ordered WSe₀.₅Te₁.₅ (P2₁/m), 2D sheet, layer number N = 1 | HSE06 hybrid DFT (remark: doubtful) | ionization potential 5.23 eV